DFT results

1. Fe$_3$TiP (#129): r2SCAN+rVV10 (remark: the magnetic order is undecided) magnetization M 1.53 Bohr magnetons per atom
2. N$_2$S$_4$O$_2$ (#2): r2SCAN+D4 magnetization M 0.00 Bohr magnetons per atom